First-principles data

Co (single atom) / pristine free-standing graphene was studied in RPBE on r²SCAN+rVV10 geometries (remark: the same calculation in r2SCAN+rVV10 missed its lab check), where its E_ads at the most favorable site, referenced to the isolated atom, positive for binding equals 0.14 eV and its transition-state energy relative to the isolated atom, for passage through the sheet equals 6.80 eV. a free-standing (001) film of 6 cation layers cut from polar orthorhombic (Pca21) ZrO2 (polar axis c, at -3% biaxial strain, with 1 × (OH⁻ added on the positive face and H⁺ added on the negative face) per 25 Å² cell) was studied in HSE06 on r²SCAN+rVV10 geometries (remark: this method missed its lab check; sensitive to the arrangement of H; the k-mesh can miss a band edge), where its E_vac − E_VBM(bulk) at the positive polar surface equals 7.35 eV and its bulk-referenced ionization potential of the negatively polarized surface equals 8.05 eV. Within r²SCAN ΔSCF, an added Nb atom (bonded to 6 O at 1.80 to 2.21 Å; 2.9 Å into the monoclinic HfO2(010) from the electrode's outer plane) at Nb on Hf's site (2.9 Å into the monoclinic HfO2(010) from the electrode's outer plane) in a stack of TiN(001)/m-HfO₂(010)/TiN(001) (+3.7 O/nm²) (remark: atoms' shifts narrowly missed their lab check; one small model of the interface; a final state screened by an electron from the metal, up to 1 eV under the poorly screened one; the oxide's binding energies are probably too high) is found to have a Nb 3d core-level shift relative to the free NbF₅ molecule (solid BE from EF, molecular BE from E_vac) of -11.22 eV. Within RPBE//r²SCAN+rVV10, the reaction O-H* + Hf(NMe2)4 → O-Hf(NMe2)3* + HNMe2 (first ligand exchange) on hydroxylated monoclinic HfO₂(-111) with 2.3 terminal and 2.3 bridging OH/nm² (surface supercell of 1.31 nm²) (remark: not checked against measurements; includes a rearrangement after desorption) is found to have an E_des of the gaseous product of -1.37 eV. Within LAK on r²SCAN geometries, an In atom (with a share of the trapped electrons; neighbours O at 2.13, 2.18 and 2.34 Å; nearest metal Zn at 2.61 Å; 2.87 Å from the defect) at interstitial H (charge -1; as a hydroxyl; nearest metals In at 2.7 Å, In at 2.8 Å, In at 2.9 Å, Ga at 2.9 Å and Zn at 3.1 Å) in amorphous In-Ga-Zn oxide (In:Ga:Zn = 3:1:1) (remark: such values missed their lab check, which had only other elements; a learned potential made the glass; it may ionize in a larger cell; metals trap two of the electrons, and in HSE06 such forms are almost never as stable as charge +1; includes a lasting rearrangement of the glass) is found to have a quadrupole coupling constant C_Q of ¹¹⁵In of 279 MHz and a quadrupolar asymmetry of 0.82. gaseous CH2(SiCl3)2 (name: bis(trichlorosilyl)methane) was studied in ωB97M-V//ωB97X-D3(BJ), where its vertical ionization potential equals 11.37 eV, its AIE equals 10.60 eV and its adiabatic electron affinity (AEA) equals 0.64 eV. Within ωB97M-V//PBE0-D3(BJ), the gas-phase reaction WCp2H2 → WCp2 + H2 (remark: not checked against measurements; spin-orbit coupling is treated only roughly) is found to have a reaction enthalpy at 298 K of 169.8 kJ/mol, a reaction Gibbs free energy at 298 K and 1 bar of 129 kJ/mol, a reaction Gibbs free energy at 500 K and 1 bar of 102 kJ/mol and a reaction Gibbs free energy at 700 K and 1 bar of 75 kJ/mol. A self-supporting film (orientation (100), thickness 0.64 nm) of cubic titanium nitride (TiN) (Fm-3m) (3-atomic-layer slab, ordered N adsorption on the top side at a coverage of 5.6 × 10¹⁴ atoms/cm², conduction along [001] at 300 K) was studied in r²SCAN (remark: not checked against measurements; the adsorbed layer is unstable against desorbing as molecules), where its ballistic conductance per unit width equals 6.93 G₀/nm, its ballistic Landauer conductance per cross-sectional area G/A equals 0.846 ×10¹⁵ S/m², its conductance per unit cross section relative to bulk in the ballistic limit equals 0.751, its bulk-normalized conductivity (CRTA, same τ as bulk) equals 0.580 and its ballistic conductance relative to the clean film along the same crystal direction equals 0.790. a single oxygen vacancy near the interface between (100)-oriented orthorhombic Hf₀.₅Zr₀.₅O₂ and the amorphous SiO₂ beneath it (0.3 Å into the orthorhombic Hf0.5Zr0.5O2 from interface 1, total charge 0, reaction: the O vacancy + H2 → 2 H on its cations) was studied in HISS (remark: one path at one site in one model; the bonds that change differ from those named; not checked against measurements), where its relative energy of the transition state (zero: separated neutral site and H₂ gas molecule) equals 1.45 eV and its FS energy referenced to the separated reactants, neutral site and gas-phase H₂ equals -0.39 eV. An In atom (bonded to 6 O; 3.72 Å from the defect) at an O vacancy (charge +2; the missing O was bonded to 3 In and 1 Zn; nearest metals Zn at 2.1 Å, In at 2.4 Å, In at 2.7 Å, In at 2.8 Å and Ga at 3.2 Å) in amorphous InGaZnO_x (In/Ga/Zn molar ratio 4/1/1) was studied in r²SCAN (remark: not checked against measurements; a learned potential made the glass; includes a lasting rearrangement of the glass; without the cell's charged background, about 0.2 eV higher per unit of positive charge; with the core hole its sign may differ), where its initial-state indium 1s core-electron binding energy minus its mean value in the film without defects equals 0.10 eV and its ΔEB(In 1s, initial state) with respect to the same site in the defect-free cell equals -0.12 eV. Within r²SCAN-D4//ωB97X-D3(BJ), the gas-phase ion-pair formation e⁻ + NMe → N⁺ + CH3⁻ + e⁻ (remark: not checked against measurements) is found to have a thermochemical threshold at 0 K of 18.07 eV. A hydroxyl's O at interstitial H (charge +1) in amorphous In-Ga oxide (In:Ga = 3:1) was studied in r²SCAN with a full core hole (remark: such values missed their lab check; a learned potential made the glass; some sites aren't minima in HSE06; some sites include a lasting rearrangement of the glass), where its O K-edge XAS onset shift vs. the same atom without the defect (mean of 16 sites) equals 1.97 eV, its displacement of the oxygen K-edge absorption threshold energy from the same atom's defect-free value, minimum over 16 sites equals 1.18 eV, its maximum signed shift among 16 sites of the O K-edge NEXAFS onset from that of the same atom in the defect-free cell equals 2.36 eV, its 1σ(ΔE_onset) for O K-edge absorption over 16 sites equals 0.27 eV, its O K-edge XAS onset shift vs. the same atom without the defect (mean of the 4 sites with 2 In and 1 Ga nearest neighbors) equals 1.96 eV and its shift of the onset of the O K-edge absorption (relative to the same atom without the defect, mean over the 9 sites where it's bonded to 3 In) equals 1.96 eV.